Li2ZnO2 in I41/acd; DFT-r2SCAN; mass density 3.99 g/cc; formation energy with respect to competing phases 353 meV/atom; cohesive energy E_c 3.57 eV/atom